Within ωB97X-D3(BJ), gaseous BH2(NiPr2)⁺ (doublet, cation of: (diisopropylamino)borane) is found to have a Hirshfeld charge on B of 0.26 e, a Hirshfeld charge of each terminal hydrogen attached directly to the central boron of -0.01 e, a Hirshfeld charge on the diisopropylamide ligand of 0.76 e, a net Hirshfeld spin population at the B site of 0.06, a Hirshfeld spin density on each terminal H of the central B atom of 0.04 and a spin population on the N(iPr)2 ligand (Hirshfeld) of 0.87.